Computed values

PBEsol predicts that the (11-20) hexagonal Mo1 N2 Nb1 surface (P63/mmc) (thickness t = 7.2 Å) has a work function φ of 3.67 eV.